DFT results

| crystal | symmetry | method | net magnetic moment μ [μ_B/atom] |
|---|---|---|---|
| AlCr2VO6 | R3 | r²SCAN | 0.2 |
| Cs8BiTa7Si8S40 | P1 | HSEsol | 0.0 |
| Sc9B6N4H4 | P3m1 | r²SCAN | 0.0 |
| LaTiSbO6 | P312 | HSE06 | 0.0 |